{"compound": "TiVF6", "space_group": "R-3", "system": "at 300 K", "method": "r2SCAN+U", "frequency below which phonons contribute 50% of κL [1/cm]": 90, "frequency below which phonons contribute 90% of κL [1/cm]": 328}